monoclinic InGaZnO₄ in No. 10, W-Mg pair (WIn–MgZn), Ga and Zn ordered in rows, charge +3, on the In site with 6 O at 2.15 to 2.21 Å, atom: O with 1 W at 1.88 Å, 1 Mg at 2.09 Å and 1 In at 2.32 Å, 1.9 Å from the defect by HSE06 ΔSCF on r2SCAN geometries (remark: such values missed their lab check) => O 1s binding energy shift with respect to the corresponding site in the pristine bulk 1.67 eV, O 1s core-level shift with respect to the site-averaged pristine bulk value 1.43 eV
α-cristobalite SiO₂(101) surface with 4.9 single silanol groups per nm², O atom (in C7H19HfN2O; bonded to C and Hf; accepting an H bond from O) of the adsorbed product of the step O-Hf(NEtMe)3* + MeOH → O-Hf(NEtMe)2(OMe)* + HNEtMe (earlier: Hf(NEtMe)4 binds at O-H and loses NEtMe as HNEtMe), coverage 0.61 per nm² by r2SCAN ΔSCF on r2SCAN+rVV10 geometries (remark: not checked against measurements; the product may have lower forms) => ΔBE(O 1s) vs. O bonded to H and C in MeOH(g) -2.31 eV, initial-state part of the O 1s shift (relative to O bonded to H and C in gaseous MeOH) 0.04 eV, final-state (screening) part of the O 1s shift (relative to O bonded to H and C in gaseous MeOH) -2.35 eV